First-principles data

bare cubic TaN(100), distorted, C atom (in C6H15NSi; bonded to 3 H and C; one of 4 alike) of reacted SiH3(NiPr2) (split into C6H16NSi (on N and Ta) and H (on Ta)), coverage 0.65 per nm² | r²SCAN on r²SCAN+rVV10 geometries (remark: the thin slab distorts; the surface is metastable, as it has a lower form; other products may be lower) | C Bader charge (ground state): -0.01 e | highest minus lowest initial-state C 1s core-level shift (CLS) among like atoms: 0.68 eV
Al$_{3}$Nb (I4/mmm, #139), chemical (antisite) disorder, D0₂₂ structure, long-range order parameter S = 0.75, with 1 for perfect order and 0 for a random alloy | GGA-PBEsol | typical nearest-neighbour Nb–Nb separation: 2.91 angstrom | typical distance d(Nb–Al) to the closest Al atom: 2.72 angstrom | typical nearest-neighbour Al–Al separation: 2.73 angstrom
a-InGaZnO$_{4}$ (low density, 5.53 g/cc), O atom (bonded to 2 In and 1 Zn at 1.87 to 2.08 Å), quenched structure 6, no defects | r²SCAN (remark: such values missed their lab check; a learned potential made the glass) | ¹⁷O C_Q: 4.54 MHz | EFG asymmetry parameter η: 0.83
first transition state in the aqueous cleavage of the B-O bond of [B(OH)F2-OSiH3]⁻ (a cluster model of borosilicate glass) by HF, 3 further explicit waters, etchant at 1 mol/L, dissociative path; at this point: B-O breaks and H transfer | ωB97M-V/SMD//B3LYP-D4 | bond order (Wiberg) of the B–O linkage to the departing fragment: 0.15 | IAO charge on the central B atom: 1.08 e | net atomic charge of the leaving O from IAO population analysis: -0.89 e
wurtzite AlN (P63mc), Y on Al's site next to a vacancy of Al, net spin 2 μB at charge -1 and 1 μB at charge -2, in a metastable form at charge -1 | HSE (remark: such values missed their lab check) | lattice relaxation energy in charge state -1, starting from the relaxed structure of charge state -2: 0.65 eV | Huang-Rhys parameter for charge state -1, from the relaxed geometry of charge state -2: 12 | effective vibrational energy ħΩ of the charge -1 state along the -1/-2 configuration coordinate: 42 meV | lattice relaxation energy in charge state -2, starting from the relaxed structure of charge state -1: 0.79 eV | Huang-Rhys parameter for charge state -2, from the relaxed geometry of charge state -1: 15 | effective vibrational energy ħΩ of the charge -2 state along the -1/-2 configuration coordinate: 46 meV
(100) slab in vacuum with 5 cation layers cleaved from bulk α-PbO$_{2}$-type GeO$_{2}$ (space group Pbcn), 4.3 x 5.3 x 4.8 Å reference cell for hkl, uncovered surfaces | one-shot HSE06 on r²SCAN+rVV10 orbitals and geometries (remark: not checked against measurements; the k-mesh can miss a band edge) | ionization energy averaged over both surfaces: 9.64 eV | EA (average of both surfaces): 6.04 eV | calculated band gap E$_{g}$ (counting any surface states): 3.60 eV
an isolated pair of neutral Ga and Hf atoms, lowest electronic state found, head-on collision, by centre-of-mass energy | scalar-relativistic MP2 (remark: not checked against measurements; lacks spin-orbit coupling, which matters here) | distance of closest approach r$_{0}$ at E = 1 eV: 2.020 angstrom | distance of closest approach r$_{0}$ at E = 3 eV: 1.878 angstrom | distance of closest approach r$_{0}$ at E = 10 eV: 1.632 angstrom | distance of closest approach r$_{0}$ at E = 30 eV: 1.382 angstrom | distance of closest approach r$_{0}$ at E = 100 eV: 1.110 angstrom
an adlayer of NH on Ru(0001), 1.02 nm² cell | rev-vdW-DF2 (remark: a forced packing, past saturation) | mean energy of formation per adsorbate from NH$_{3}$(g) and H$_{2}$(g) at 16.7 per nm²: 0.58 eV
Te(tBu)2 adsorbed on hydroxylated α-Al2O3(0001), with 15.3 bridging OH per nm², adsorbed as the whole molecule, 0.73 per square nanometre | rev-vdW-DF2//r²SCAN+rVV10 (remark: not checked against measurements) | electronic adsorption energy ΔE$_{ads}$, exothermic negative: -0.75 eV
one Ar atom on free-standing graphene with a divacancy whose 4 rim atoms are replaced by N | RPBE-D3(0) on r²SCAN+rVV10 geometries (remark: r2SCAN+rVV10 missed its lab check on the few such cases measured; partly strain, at r2SCAN+rVV10's lattice constant) | transition-state energy E$_{TS}$ for crossing the membrane, relative to the free gas: 6.28 eV | energy barrier E$_{b}$ for crossing the membrane from the physisorption well: 6.38 eV
Σ17 (410)[001] symmetric tilt grain boundary in bcc W | PBEsol + Landauer transport (remark: the same calculation in r2SCAN missed its lab check) | specific resistance: 1.03 fΩ m² | mean electron reflectance: 49.8 % | Landauer–Büttiker conductance per unit area: 0.4811 ×10¹⁵ S/m²
the gas-phase dissociative electron attachment e⁻ + Sn(vinyl) → Sn⁻ + C2H3 | r²SCAN-D4//ωB97X-D3(BJ) (remark: not checked against measurements) | 0 K thermochemical limit for the reaction: 1.14 eV